Computed values

| compound | space group | case | functional | remark | change in rigid work of separation per B atom relative to the pure crystal [eV] | σ_max of the rigid traction–separation curve [GPa] | relative change in cohesive strength (peak traction) vs. the pure crystal [%] |
|---|---|---|---|---|---|---|---|
| Ir | Fm-3m | cleavage through a sheet of interstitial B in the (111) plane, 3.91 B per nm² or 1 per 4 primitive cells of the plane, neutral cell, cut between atomic planes 2.22 Å apart | r2SCAN | not checked against measurements | -0.96 | 35.8 | -15.7 |